Calculations on the reaction RhCl(CO)2* → Rh(CO)2* + Cl* on Rh(111) precovered with 5.0 C2H5 per nm² (1.01 nm² cell) with harmonic transition-state theory on optB88-vdW//rev-vdW-DF2 (remark: the same calculation in rev-vdW-DF2 missed its lab check on clean surfaces' barriers; the layer rearranges into a higher form than its reference, and a lower one may exist; may be too fast, as any rise to the separated fragments isn't counted) yield a base-10 logarithm of the forward reaction rate constant in s⁻¹ at 200 °C of 11.4, a base-10 logarithm of the forward reaction rate constant in s⁻¹ at 300 °C of 11.7 and a base-10 logarithm of the forward reaction rate constant in s⁻¹ at 400 °C of 11.9.

Calculations on the reaction MoO2(acac)2* + H* → MoO2(acac)* + Hacac* on Mo(321) precovered with 7.8 H per nm² (1.67 nm² cell, Hacac: acetylacetone (enol), acac: acetylacetonate) with harmonic transition-state theory on RPBE//rev-vdW-DF2 (remark: the barrier may be far too high, as the path may not begin at the reactant's lowest pose; DFT didn't follow the whole path; may be too fast, as any rise to the separated fragments isn't counted) yield a log10 of the forward rate constant in s⁻¹ at 200 °C, per site at unit coverages of 0.6, a log10 of the forward rate constant in s⁻¹ at 300 °C, per site at unit coverages of 2.9 and a log10 of the forward rate constant in s⁻¹ at 400 °C, per site at unit coverages of 4.5.

Calculations on the reaction N2O* → N2* + O* on Ir(111) precovered with 9.7 O per nm² (1.03 nm² cell) with harmonic transition-state theory on RPBE//rev-vdW-DF2 (remark: the layer rearranges into a higher form than its reference, and a lower one may exist; the search may have missed a lower arrangement of the layer; the reactant is unbound in this method, so this means little) yield a base-10 logarithm of the forward reaction rate constant in s⁻¹ at 200 °C of -3.5, a base-10 logarithm of the forward reaction rate constant in s⁻¹ at 300 °C of -1.0 and a base-10 logarithm of the forward reaction rate constant in s⁻¹ at 400 °C of 0.7.

Calculations on the reaction (CH3)2NNH2* → CH3N(CH2)NH2* + H* on Ru(0001) precovered with 1.9 (MeCp) per nm² (1.59 nm² cell) with harmonic transition-state theory on r2SCAN+rVV10//rev-vdW-DF2 (remark: the same calculation in rev-vdW-DF2 missed its lab check on clean surfaces' barriers; may be too fast, as any rise to the separated fragments isn't counted) yield a base-10 logarithm of the forward reaction rate constant in s⁻¹ at 200 °C of 7.9, a base-10 logarithm of the forward reaction rate constant in s⁻¹ at 300 °C of 8.7 and a base-10 logarithm of the forward reaction rate constant in s⁻¹ at 400 °C of 9.3.